We ran r2SCAN shifted to the HSE06 gap on K₃LaNd₂O₆ in C2/m, No. 12 and found that its long-wavelength refractive index is 1.84, its ε_inf is 3.38, its 589 nm refractive index is 1.87, its long-wavelength birefringence is 0.094, its refractive-index anisotropy at 589 nm is 0.102 and its Abbe coefficient is 36.
When BiSc(PO₄)₂ in P3̄m1, No. 164 is calculated with r2SCAN shifted to the HSE06 gap, the long-wavelength refractive index is 1.86, the ε_inf is 3.48, the 589 nm refractive index is 1.90, the long-wavelength birefringence is 0.044, the refractive-index anisotropy at 589 nm is 0.041 and the Abbe coefficient is 35.
When Cs₄K₂BiAs in P6̄m2, No. 187 is calculated with r2SCAN shifted to the HSE06 gap + SOC, the long-wavelength refractive index is 2.78, the ε_inf is 7.72, the 589 nm refractive index is 1.86, the long-wavelength birefringence is 0.074, the refractive-index anisotropy at 589 nm is 0.303 and the direct optical absorption onset E_onset at 1 μm⁻¹ is 0.70 eV.
We ran r2SCAN shifted to the HSE06 gap + SOC on BiGa(SeO₃)₃ in P2₁2₁2₁, No. 19 and found that its long-wavelength refractive index is 1.97, its ε_inf is 3.86, its 589 nm refractive index is 2.02, its long-wavelength birefringence is 0.026, its refractive-index anisotropy at 589 nm is 0.026 and its Abbe coefficient is 26.